Within r²SCAN+rVV10, orthorhombic Y3SbTe2 [Immm] is found to have an interband contribution to ε2 at 3 eV of 6.3 and an interband contribution to ε2 at 5 eV of 9.6.
Within DFT (r2SCAN), SrHfCu4Al2 [P-6m2] is found to have an interband contribution to ε2 at 0.5 eV of 23, an interband contribution to ε2 at 0.75 eV of 34, an interband contribution to ε2 at 1 eV of 39, an interband contribution to ε2 at 1.25 eV of 27, an interband contribution to ε2 at 1.5 eV of 19 and an interband contribution to ε2 at 2 eV of 15.
Within DFT (r2SCAN), monoclinic Ti5TaC5 [C2/m] is found to have an interband contribution to ε2 at 0.5 eV of 41, an interband contribution to ε2 at 0.75 eV of 29, an interband contribution to ε2 at 1 eV of 24, an interband contribution to ε2 at 1.25 eV of 23, an interband contribution to ε2 at 1.5 eV of 25 and an interband contribution to ε2 at 2 eV of 16.
Rh4InBi12 [Im-3] was studied in r²SCAN+rVV10, where its interband contribution to ε2 at 3 eV equals 18 and its interband contribution to ε2 at 5 eV equals 6.3.
Y2Pd6Ge [P-3m1] was studied in DFT (r2SCAN), where its interband contribution to ε2 at 0.5 eV equals 45, its interband contribution to ε2 at 0.75 eV equals 35, its interband contribution to ε2 at 1 eV equals 23, its interband contribution to ε2 at 1.25 eV equals 19, its interband contribution to ε2 at 1.5 eV equals 20 and its interband contribution to ε2 at 2 eV equals 21.
monoclinic Zr2NiGe [P21/m] was studied in DFT (r2SCAN), where its interband contribution to ε2 at 3 eV equals 12 and its interband contribution to ε2 at 5 eV equals 11.
rhombohedral CaLa3Pt3 [R-3] was studied in DFT (r2SCAN), where its interband contribution to ε2 at 0.5 eV equals 69, its interband contribution to ε2 at 0.75 eV equals 45, its interband contribution to ε2 at 1 eV equals 31, its interband contribution to ε2 at 1.25 eV equals 23, its interband contribution to ε2 at 1.5 eV equals 15 and its interband contribution to ε2 at 2 eV equals 9.8.
Within DFT (r2SCAN), orthorhombic Au4Ga3Sn [Pmm2] is found to have an interband contribution to ε2 at 0.5 eV of 120, an interband contribution to ε2 at 0.75 eV of 83, an interband contribution to ε2 at 1 eV of 63, an interband contribution to ε2 at 1.25 eV of 54, an interband contribution to ε2 at 1.5 eV of 38 and an interband contribution to ε2 at 2 eV of 24.
Within DFT (r2SCAN), La3Ru4Ga4 [I-43m] is found to have an interband contribution to ε2 at 3 eV of 17 and an interband contribution to ε2 at 5 eV of 7.9.
Rb2GdF6 [P-62m] was studied in DFT (r2SCAN), where its interband contribution to ε2 at 3 eV equals 0.00 and its interband contribution to ε2 at 5 eV equals 0.00.
Within r²SCAN+rVV10, rhombohedral LiSn3I8 [R-3m] is found to have an interband contribution to ε2 at 3 eV of 2.8 and an interband contribution to ε2 at 5 eV of 9.6.
epsilon-trinickel nitride was studied in DFT (r2SCAN), where its interband contribution to ε2 at 0.5 eV equals 59, its interband contribution to ε2 at 0.75 eV equals 40, its interband contribution to ε2 at 1 eV equals 30, its interband contribution to ε2 at 1.25 eV equals 33, its interband contribution to ε2 at 1.5 eV equals 25 and its interband contribution to ε2 at 2 eV equals 21.
Within DFT (r2SCAN), tetragonal CaPd4 [I4/m] is found to have an interband contribution to ε2 at 0.5 eV of 52, an interband contribution to ε2 at 0.75 eV of 44, an interband contribution to ε2 at 1 eV of 40, an interband contribution to ε2 at 1.25 eV of 34, an interband contribution to ε2 at 1.5 eV of 27 and an interband contribution to ε2 at 2 eV of 18.
Within DFT (r2SCAN), ThTl3 [Pm-3m] is found to have an interband contribution to ε2 at 3 eV of 10 and an interband contribution to ε2 at 5 eV of 7.6.
CeCu6O8Br [Fm-3m] was studied in DFT (r2SCAN), where its interband contribution to ε2 at 0.5 eV equals 7.1, its interband contribution to ε2 at 0.75 eV equals 3.4, its interband contribution to ε2 at 1 eV equals 3.5, its interband contribution to ε2 at 1.25 eV equals 4.5, its interband contribution to ε2 at 1.5 eV equals 5.7 and its interband contribution to ε2 at 2 eV equals 5.7.
orthorhombic RbSnGeTe3 [Cmcm] was studied in r²SCAN+rVV10, where its interband contribution to ε2 at 3 eV equals 13 and its interband contribution to ε2 at 5 eV equals 8.5.
Within r²SCAN+rVV10, Au2P2S6 [C2/m] is found to have an interband contribution to ε2 at 0.5 eV of 33, an interband contribution to ε2 at 0.75 eV of 19, an interband contribution to ε2 at 1 eV of 3.6, an interband contribution to ε2 at 1.25 eV of 2.4, an interband contribution to ε2 at 1.5 eV of 2.8 and an interband contribution to ε2 at 2 eV of 2.6.
Within DFT (r2SCAN), W7Cr [R-3m] is found to have an interband contribution to ε2 at 0.5 eV of 36, an interband contribution to ε2 at 0.75 eV of 31, an interband contribution to ε2 at 1 eV of 23, an interband contribution to ε2 at 1.25 eV of 22, an interband contribution to ε2 at 1.5 eV of 26 and an interband contribution to ε2 at 2 eV of 28.
cubic NaEuTl2 [Fm-3m] was studied in DFT (r2SCAN), where its interband contribution to ε2 at 3 eV equals 6.6 and its interband contribution to ε2 at 5 eV equals 2.7.
Within DFT (r2SCAN), Sc2HfIr3 [Cmmm] is found to have an interband contribution to ε2 at 3 eV of 12 and an interband contribution to ε2 at 5 eV of 17.
MgZr2Pd3 [P4/mmm] was studied in DFT (r2SCAN), where its interband contribution to ε2 at 3 eV equals 6.8 and its interband contribution to ε2 at 5 eV equals 11.
Within DFT (r2SCAN), hexagonal LiNdGe [P-62m] is found to have an interband contribution to ε2 at 0.5 eV of 15, an interband contribution to ε2 at 0.75 eV of 14, an interband contribution to ε2 at 1 eV of 12, an interband contribution to ε2 at 1.25 eV of 13, an interband contribution to ε2 at 1.5 eV of 16 and an interband contribution to ε2 at 2 eV of 23.
tetragonal WNi2Zn [P4/mmm] was studied in DFT (r2SCAN), where its interband contribution to ε2 at 0.5 eV equals 46, its interband contribution to ε2 at 0.75 eV equals 38, its interband contribution to ε2 at 1 eV equals 33, its interband contribution to ε2 at 1.25 eV equals 29, its interband contribution to ε2 at 1.5 eV equals 28 and its interband contribution to ε2 at 2 eV equals 21.
orthorhombic La4Pd3Ge [Pmm2] was studied in DFT (r2SCAN), where its interband contribution to ε2 at 3 eV equals 11 and its interband contribution to ε2 at 5 eV equals 7.2.